film of tetragonal TlAlF$_{4}$(001) on monoclinic BiVO$_{4}$(010)
functional: r2SCAN+rVV10
ideal work of separation: 0.233 J m⁻²
shortest interatomic distance across the interface: 3.10 Å
interface dipole Δ: -0.317 eV

Fm-3m Al(100) on P21/c La2Si2O7(100)
functional: r2SCAN+rVV10
remark: this method failed a lab check: work of separation
ideal work of separation: 0.418 J m⁻²

film of cubic CuAu$_{3}$(100) on tetragonal Ba$_{4}$As$_{2}$O(001)
functional: r2SCAN+rVV10
remark: this method failed a lab check: work of separation
ideal work of separation: 1.68 J m⁻²

film of cubic Ir(100) on monoclinic Al$_{2}$O$_{3}$(100)
functional: r2SCAN+rVV10
remark: this method failed a lab check: work of separation
ideal work of separation: 0.780 J m⁻²